α-cristobalite SiO2(101) surface with 4.9 single silanol groups per nm², band of the bend of OH bonded to Si (mixed with the Si-O stretch of OH bonded to Si; motion of the slab's own bonds; 4 modes per cell) at the reacting site before the step O-H* + SiMe2(NMe2)2 → O-SiMe2(NMe2)* + HNMe2, cell area 1.6 nm²
functional: r²SCAN+rVV10
relative contribution of the named vibration to the band: 59 %